With r2SCAN+rVV10, we obtain for a substitutional Sn dopant in trigonal Te a d_min(Sn–Te), q = -1 of 2.91 Å, an off-centre displacement of the Sn atom at charge -1 of 0.18 Å, a d_min(Sn–Te), q = -2 of 2.93 Å and an off-centre displacement of the Sn atom at charge -2 of 0.19 Å.